First-principles data

HSE06 hybrid DFT run on a Ge vacancy near the interface of SiO2 on Si0.5Ge0.5(001) strained to Si, 4.9 Å into the Si0.5Ge0.5 from interface 2, at a site bonded to 2 Ge + 2 Si (remark: one site in one model; a nearby site is lower; a lower state of another sort isn't counted; the defect moves or rebonds away from this site; not converged with the cell's size; this method missed its lab check) finished: transition level above valence band of Si0.5Ge0.5 (-1/-2) = 0.49 eV, transition level below conduction band of Si0.5Ge0.5 (-1/-2) = 0.25 eV, transition level above valence band of amorphous SiO2 (-1/-2) = 5.17 eV, transition level below conduction band of amorphous SiO2 (-1/-2) = 2.30 eV